Simulation summary

r2SCAN predicts that Na2DyWO4(PO4) in Ibca has a formation energy of -2.8 eV per atom.